First-principles data

When the band of the antisymmetric Ge-H stretch of GeH3 bonded to Ge (2 modes per cell) at the reacting site after the step GeH4(g) → GeH3* + H* (at two bonded surface atoms (bare Ge and bare Ge)) on Si(110) surface with all other sites capped by H (A$_{cell}$ = 1.3 nm²) is calculated with PBEsol (remark: the product may have lower forms), the intensity-weighted mean harmonic frequency is 2089 cm⁻¹. When the reaction CH3* + H* → CH4(g) (recombinative desorption) at two bonded surface atoms (Ga-CH3 and As-H) on otherwise clean GaAs(110) at ε$_∥$ = +3.0% (lateral cell area of 1.44 nm²) is calculated with r2SCAN+rVV10 (remark: not checked against measurements), the reaction energy with products at infinite separation is -0.08 eV, the reaction energy ΔE before by-product desorption, products adsorbed is -0.27 eV and the energy required to desorb the gaseous product is 0.19 eV. When the band of the bend of OH bonded to Si (mixed with the motion of the slab's own bonds; the lower in wavenumber of 2 such; one mode per cell) at the reacting site after the step O-SiMe3* + ZnEt2 → O-ZnEt* + SiMe3Et (earlier: SiMe3(NMe2) binds at O-H and loses NMe2 as HNMe2) on α-cristobalite SiO2(101) with 4.9 single silanols per nm² (1.6 nm² cell) is calculated with rev-vdW-DF2 (remark: such values missed their lab check in r2SCAN+rVV10; the product may have lower forms; less sure, as it couples to atoms that were held), the ω$_{harm}$ is 833 cm⁻¹. We ran r2SCAN+rVV10 on Cu(100)-supported Fe6 cluster (lowest-energy structure lying parallel to the surface) and found that its shortest Fe-Fe internuclear distance in the cluster is 2.32 Å, its min. distance to a surface copper atom is 2.39 Å, its cluster charge by Bader (QTAIM) partitioning is 1.10 e, its total Hirshfeld spin moment of the cluster is 19.2 μB and its adhesion energy relative to the free cluster frozen in its supported geometry (positive = bound) is 12.58 eV. We ran r2SCAN+rVV10//rev-vdW-DF2 on the reaction AlCl3* → AlCl2* + Cl* on Al/Rh-terminated RhAl(110) precovered with 3.0 PF3 per nm² (1.01 nm² cell) (remark: the same calculation in rev-vdW-DF2 missed its lab check on clean surfaces' barriers; the layer rearranges into a higher form than its reference, and a lower one may exist; no saddle was found on the path) and found that its top of the proposed energy profile, referenced to the adsorbed reactant is 0.09 eV, its maximum energy along the proposed reaction path, relative to the gas-phase reactant is -2.08 eV and its E$_{max}$(covered) − E$_{max}$(clean) along the proposed path, each referenced to the gas is 0.14 eV. We ran r2SCAN on r2SCAN+rVV10 geometries on a Cl atom (in Cl4W; bonded to W) of the adsorbed product of the step WCl5 → WCl4* + Cl* on bare Rh(111) surface (at a coverage of 1.01/nm²) (remark: the product may have lower forms) and found that its ground-state partial charge on Cl from Bader analysis is -0.50 e, its Bader charge on core-ionised Cl, counting the hole's positive charge is 0.03 e and its number of electrons gained by the adsorbate on core-hole formation from Bader analysis, which overestimates the charge transfer is 0.85. We ran r2SCAN + harmonic transition-state theory on V_O near the SiO$_2$/GaN(1$\bar{1}$00) interface (0.7 Å into the amorphous SiO2 from interface 1, total charge 0, reaction: the O vacancy + H2 → 2 H on its cations) (remark: one path at one site in one model; an end point may not be fully relaxed; more than one step, with one saddle converged; only H's modes are counted; no tunnelling; not checked against measurements) and found that its k$_H$/k$_D$ for the forward reaction at 125 °C is 2.1 and its k$_H$/k$_D$ for the forward reaction at 400 °C is 2.0. We ran HSE06 on Zn on Al's site next to Zn on Al's site in wurtzite AlN (P63mc) (charge +1, spin 3/2, about Cs symmetry, nucleus: N with 3 Al at 1.89 to 1.91 Å and 1 Zn at 2.17 Å, with the most spin, mean of 2 alike) and found that its p-orbital spin population in the atom's PAW sphere is 0.392 electrons. When interstitial carbon near the Si(001)/SiO$_2$ interface (model 2) (Δz = 1.3 Å into Si from interface 1, 3 Si bonded in the +1 state, 3 Si in the -2 state) is calculated with HSE06 (remark: one site in one model; includes a wider rearrangement of the stack; the defect moves or rebonds away from this site; this method missed its lab check), the U_eff (q = 0) is 1.47 eV. We ran ωB97X-D3(BJ) on gaseous La(NH2)(NEtMe)2⁻ (doublet, anion of: amidobis(ethylmethylamido)lanthanum) and found that its shortest La–N bond length (central atom to ligand) is 2.343 Å, its longest center-to-ligand La–N distance is 2.354 Å, its narrowest N–La–N angle is 103 ° and its maximum bond angle θ(N-La-N) is 113 °. When the gas-phase conversion of the N,N'-dimethylacetamidinate complex Rh(Me-amd)(CO)$_2$ to RhH(Me-amd)(CH$_3$O)(CO)$_2$ by oxidative addition of CH$_3$OH (Me-amd: N,N'-dimethylacetamidinate) is calculated with ωB97X-D3(BJ) (remark: a species has a lower, rearranged form), the interatomic distance of the former O–H bond in the product is 2.59 Å, the Mayer's bond order for the ruptured oxygen-hydrogen bond in the reaction product is 0.00, the new Rh–O bond length in the product is 2.00 Å, the Mayer bond order (MBO) of the newly formed Rh–O bond in the product is 0.72, the new Rh–H bond length in the product is 1.56 Å and the Mayer bond order (MBO) of the newly formed Rh–H bond in the product is 0.87. We ran ωB97X-D3(BJ) on gaseous Ta(SiCl3)I4 and found that its electric dipole magnitude is 1.39 D. When iridium diffusion by exchange with a vacancy in niobium (Im$\bar{3}$m) (on the Nb sublattice, in a pair with one Nb vacancy) is calculated with r2SCAN, the net Bader charge of the Ir atom in the transition state is -1.67 e, the local magnetic moment on Ir in the transition state is 0 μB, the relaxation volume ΔV$_{rel}$ at the transition state is -11.7 Å^3 and the minimum Ir-Nb distance at the transition state is 2.74 Å. We ran ωB97M-V/SMD//B3LYP-D4 on the transition state in the aqueous cleavage of the Ge-H bond of Ge(GeH3)(SiH3)2-H (a cluster model of SiGe) by water (3 further explicit waters, in pure water, direct path with no adduct; at this point: Ge-O forms, Ge-H breaks and H transfer) and found that its Ge-H Wiberg bond order (bond to the leaving group) is 0.50, its q$_{IAO}$(central Ge) is 0.19 e, its IAO-derived partial atomic charge on the H being displaced is -0.30 e and its Wiberg bond index of the forming Ge–O bond is 0.37. When the aqueous cleavage of the Si-Si bond of Si(SiH3)2(OH)-SiH3 (a cluster model of silicon) by OH⁻ (2 further explicit waters, etchant at 1 mol/L, associative path) is calculated with r2SCAN-D4/SMD//B3LYP-D4 (remark: this method missed its lab check), the Gibbs energy change ΔG for forming the prereaction complex from the separated reactants at 25 °C is -34.8 kJ/mol, the ΔG at 25 °C from the separated reactants to the first transition state (Si–O bond formation with hydrogen transfer) is 25.2 kJ/mol, the G(first intermediate, adduct) − G(separated reactants) at 25 °C is 6.4 kJ/mol, the G(TS2) − G(separated reactants) for the Si–Si bond-breaking step at 25 °C is 20.8 kJ/mol, the Gibbs free energy of the second intermediate (bond cleaved, new group on the central atom) relative to the separated reactants at 25 °C is -6.6 kJ/mol and the free energy of the third activated complex (H transfer) relative to the sum of the individual reactant free energies at 25 °C is -13.2 kJ/mol. We ran rev-vdW-DF2 on an ordered monolayer of the amine C18H39N (R-NH2 → RNH2*, R = octadecyl) on clean gold (111) surface (2-molecule cell, 3.92 molecules/nm²) (remark: this kind of calculation missed its lab check; such changes were mostly too negative; without the herringbone reconstruction; not every molecule is bonded to the surface) and found that its change in work function after coating (Δφ) is -2.08 eV. We ran HSE06 on V_O + H near the interface of a-La$_2$O$_3$ on a-SiO$_2$ (0.5 Å from interface 1 on the amorphous La$_2$O$_3$ side) (remark: one site in one model; a metastable level; the glass itself may hold the carrier; includes a wider rearrangement of the stack; this method missed its lab check) and found that its +1/0 trap level above the valence band edge of amorphous La$_2$O$_3$ is 4.26 eV. When a Zn atom (bonded to 4 O; 2.70 Å from the defect) at interstitial H (charge -1; as a hydroxyl; nearest metals Zn at 2.7 Å, In at 2.7 Å, In at 3.1 Å, Zn at 3.2 Å and Ga at 3.3 Å) in amorphous 1:4:1 indium-gallium-zinc oxide is calculated with r2SCAN (remark: such values missed their lab check; a learned potential made the glass; metals trap two of the electrons, and in HSE06 such forms are almost never as stable as charge +1), the C_Q (e²qQ/h) of ⁶⁷Zn is -21.7 MHz and the asymmetry parameter of the nuclear quadrupole interaction is 0.88. We ran RPBE on rescaled r2SCAN geometries on a helium interstitial in IrAl intermetallic (Pm$\bar{3}$m) (helium pressure of 1 bar, provided no compound is formed) (remark: not checked against measurements; the real crystal is probably full of vacancies, unlike this ideal one) and found that its log₁₀ c$_{eq}$ (dissolved He atoms per host atom, T = 100 °C) is -84.4, its log₁₀ c$_{eq}$ (dissolved He atoms per host atom, T = 400 °C) is -49.4 and its log₁₀ c$_{eq}$ (dissolved He atoms per host atom, T = 800 °C) is -33.2. We ran harmonic transition-state theory on RPBE//rev-vdW-DF2 on the splitting of H$_2$* into 2 H* on Al-terminated Al$_3$Ti(110) with Cl precoverage of 11.4 per nm² (lateral cell area: 1.4 nm²) (remark: the surface itself rearranges; an adsorbed state may be short-lived; the layer has a lower arrangement that the search missed; the barrier may be far too high, as the path may not begin at the reactant's lowest pose; may include a further rebuilding of the surface; a lower path may have been missed; DFT didn't follow the whole path) and found that its log10 of the forward rate constant in s⁻¹ at 200 °C is 0.1, its log10 of the forward rate constant in s⁻¹ at 300 °C is 1.7 and its log10 of the forward rate constant in s⁻¹ at 400 °C is 2.9. We ran r2SCAN on r2SCAN+rVV10 geometries on a surface O atom (bonded to Ir, and to C of the adsorbate; 0.8 Å above the adsorbate-free surface's top heavy atom) beside intact adsorbed C2H2 on Ir(111)-(2×2)-O (θ = 1/4, fcc sites) (at a coverage of 0.98/nm²) (remark: a bond of the surface opens) and found that its ground-state partial charge on O from Bader analysis is -1.08 e and its Bader charge on core-ionised O, counting the hole's positive charge is -0.72 e. When a carbon–gallium defect pair (C$_{\mathrm{Al}}$–Ga$_{\mathrm{Al}}$) in corundum (alumina) (charge +2, spin 1/2, about C1 symmetry, nucleus: C with 3 O at 1.28 to 1.30 Å, part of the defect, 2.87 Å from the atom with the most spin) is calculated with HSE06, the smallest-magnitude principal component of the carbon-13 HFC tensor is -0.84 MHz, the principal ¹³C hyperfine coupling constant of intermediate magnitude is -0.89 MHz, the A(¹³C) principal value (largest in magnitude) is 1.49 MHz and the part of the ¹³C hyperfine constant a$_{iso}$ due to core-electron spin polarization is -0.08 MHz. We ran PW6B95-D3(BJ)//ωB97X-D3(BJ) on gas-phase SiHCl₃ activation by PtCl₂(CO)₂ through oxidative addition to yield PtH(SiCl₃)Cl₂(CO)₂ (remark: the same calculation in ωB97M-V missed its lab check on transition metals' reaction enthalpies) and found that its enthalpy of reaction at 298 K is 41.7 kJ/mol. When the gas-phase protolysis Pt(CH3O)F5 + CH3OH → Pt(CH3O)2F4 + HF is calculated with transition-state theory with Eckart tunneling on PBE0-D3(BJ)//ωB97X-D3(BJ) (remark: the same calculation in ωB97M-V missed its lab check on rates; a species has a lower, rearranged form; one step's saddle wasn't found in DFT; overstated, as the saddle lies below the reactants; strong spin-orbit coupling is left out), the log10 of the bimolecular rate constant in cm³/(molecule·s) at 100 °C (high-pressure limit) is -15.7, the log10 of the bimolecular rate constant in cm³/(molecule·s) at 200 °C (high-pressure limit) is -15.3, the log10 of the bimolecular rate constant in cm³/(molecule·s) at 300 °C (high-pressure limit) is -15.0 and the log10 of the bimolecular rate constant in cm³/(molecule·s) at 400 °C (high-pressure limit) is -14.8. We ran rev-vdW-DF2//r2SCAN+rVV10 on the etch step *W + *OH + HCl(g) → *W-Cl + H2O(g) (HCl turning OH into H2O; once the site has reacted with 1 HCl) on clean monoclinic WO$_3$(001) surface (A = 1.08 nm² per surface cell) (remark: not checked against measurements; a better way to the gas may need less; no saddle was found; the barrier from the intact adsorbed state is unknown) and found that its maximum energy climb along the path through desorption, from any state to a later one is 2.11 eV. When an O atom (bonded to 2 In and 1 Zn; 3.79 Å from the defect) at an O vacancy holding two H (charge 0; as two H on metals; the missing O was bonded to 2 In, 1 Ga and 1 Zn; nearest metals In at 2.0 Å, Ga at 2.3 Å, Zn at 2.6 Å, In at 2.6 Å and Zn at 3.5 Å) in low-density a-InGaZnO$_4$ (ρ = 4.75 g/cm³) is calculated with LAK on r2SCAN geometries (remark: such values missed their lab check; a learned potential made the glass; includes a lasting rearrangement of the glass), the ¹⁷O NMR quadrupolar coupling parameter C_Q is 4.46 MHz. When Au migration by the interstitial mechanism in MgO (Fm-3m) (path: the lowest for long-range travel, charge -1) is calculated with r2SCAN (remark: not checked against measurements), the migration energy ΔE$_m$ is 0.99 eV. We ran DD-PBE0 on HSE06 geometries on a silicon–zinc defect pair (Si$_{\mathrm{Ga}}$–Zn$_{\mathrm{Ga}}$) in monoclinic gallium oxide (charge +1, spin 1/2, on the Ga site with 4 O at a mean 1.84 Å and the Ga site with 4 O at a mean 1.84 Å, about C1 symmetry, nucleus: Ga with 4 O at 1.81 to 1.91 Å, 1.91 Å from the atom with the most spin) and found that its ⁶⁹Ga quadrupole coupling constant is 29.8 MHz and its ∫(ρ↑ − ρ↓) dV over the atom's Voronoi cell is -0.006 electrons. When the reaction Zr(C2H5)Cp2Cl* + H* → ZrCp2Cl* + C2H6* on Al-terminated D023-ZrAl3(110) is calculated with optB88-vdW//rev-vdW-DF2 (remark: this method puts whole depositions too far uphill), the reaction energy with each species adsorbed separately is -0.84 eV. When technetium on the indium site in c-indium oxide (charge +1, spin 3/2, on the In site with 6 O at a mean 2.18 Å, about S6 symmetry, nucleus: O with 4 In at 2.12 to 2.24 Å, 4.01 Å from the atom with the most spin, mean of 6 alike) is calculated with r2SCAN on HSE06 geometries, the ¹⁷O nuclear quadrupole coupling e²Qq/h is 1.58 MHz and the ∫(ρ↑ − ρ↓) dV over the atom's Voronoi cell is 0.001 electrons. We ran PBEsol ΔSCF on HSE06 geometries on an O atom (bonded to 1 Zn at 1.94 Å, 1 Ga at 1.99 Å and 1 In at 2.19 Å; 3.1 Å from the defect's centre; 2.7 Å into the amorphous In3GaZn2O8 from the interface) at an O vacancy with added N (charge -1; 0.1 Å into the amorphous In3GaZn2O8 from the interface) in a stack of amorphous In$_3$GaZn$_2$O$_8$ with an amorphous Al$_2$O$_3$ overlayer (remark: atoms' shifts narrowly missed their lab check; one small model of the interface) and found that its defect-induced shift in the O 1s binding energy of the same atom is -0.28 eV, its O 1s core-level shift in the initial-state approximation, with respect to the same atom in the absence of the defect is -0.18 eV and its final-state contribution to the O 1s core-level shift relative to the same atom without the defect is -0.10 eV. When Cr migration by the interstitial mechanism in MoN (Pnma) (axes b < c < a) is calculated with RPBE on r2SCAN geometries (remark: not checked against measurements; the perfect host can distort, which makes this less sure), the diffusion barrier along [010] is 3.52 eV, the upper-bound migration barrier for diffusion in the (001) plane is 3.65 eV, the upper-bound activation energy for migration in three dimensions is 3.82 eV and the highest saddle-point energy along the Cr diffusion path relative to bulk Cr is 7.63 eV.